{"compound": "Al1 Cu1 La1 Ni1", "space_group": "R3m, rhombohedral", "method": "r²SCAN", "real dielectric function ε1(633 nm)": -6.1, "imaginary dielectric function ε2(633 nm)": 15}
{"compound": "Cd1 Cu2 Ge1 S1 Se3", "space_group": "Cm, monoclinic", "method": "GW (G0W0 from r²SCAN)", "quasiparticle renormalization factor Z at the VBM": 0.66, "CBM quasiparticle weight Z": 0.72}
{"compound": "In1 Ni1 Rh1 Zn1", "space_group": "Pmmm, orthorhombic", "method": "r²SCAN", "product of resistivity and electron mean free path along the least favourable axis [×10⁻¹⁶ Ω m²]": 22.4}
{"compound": "Mo1 Nb1 Te8 V2", "space_group": "Pmm2, orthorhombic", "method": "r²SCAN+rVV10", "fractional change in magnetic moment per fractional change in volume": 1.90, "hydrostatic bulk modulus [GPa]": 26.9}
{"compound": "AuF2", "space_group": "Cmce", "method": "r²SCAN+rVV10", "me*[100] [m0]": 1.2, "electron mass parallel to the c-axis [m0]": 3.7, "electron effective mass me* along the b direction [m0]": 4.8}
{"compound": "Al4 La2 Ni1 Pd3", "space_group": "P-4m2, tetragonal", "method": "r²SCAN", "perceptual lightness L*": 79, "CIELAB a* (+ red, − green)": 3, "b* (CIELAB color)": 5, "colour coordinate C* (CIELAB)": 6}
{"compound": "Mg2NiIr3Sn4", "space_group": "P-4m2", "method": "r²SCAN", "volume-normalized absorption cross section of a small nanosphere in water (400–700 nm) [μm²/μm³]": 20, "volume-normalized absorption cross section of a small nanosphere in water (700–1350 nm) [μm²/μm³]": 5.2}
{"compound": "Nb1 O6 Sn1 Ti1", "space_group": "P-31c, trigonal", "method": "r²SCAN+U", "Ti-site Vzz [×10²¹ V/m²]": 0.91, "η of the EFG at Ti": 0.00, "magnitude of e²qQ/h at the Ti site [MHz]": 5.45, "position of the highest-frequency peak in the titanium NQR spectrum [MHz]": 1.17, "Sn-site Vzz [×10²¹ V/m²]": -1.16, "η of the EFG at Sn": 0.00}